Simulation summary

We ran r2SCAN on RhBa3N3 (P63/m, no. 176) and found that its EFG Vzz (Ba) is 16.0 ×10²¹ V/m², its Ba quadrupolar asymmetry parameter ηQ is 0.07, its Ba NQCC (absolute value) is 91.1 MHz, its highest nuclear quadrupole resonance frequency of barium is 45.6 MHz, its EFG Vzz (Rh) is -12.2 ×10²¹ V/m² and its Rh quadrupolar asymmetry parameter ηQ is 0.00.